Calculated properties

formula	system	method	remark	quadrupole coupling C_Q of ⁶⁷Zn [MHz]
amorphous InGaZnO4 (cooled at 270 K/ps)	Zn atom (bonded to 4 O; 2.77 Å from the defect) at an O vacancy holding one H (charge +1; as H on metal; the missing O was bonded to 1 Ga and 3 Zn; nearest metals Ga at 1.8 Å, Zn at 2.1 Å, Zn at 2.3 Å, Zn at 2.8 Å and Zn at 2.9 Å)	HSE06 on r2SCAN geometries	such values missed their lab check; a learned potential made the glass	34.8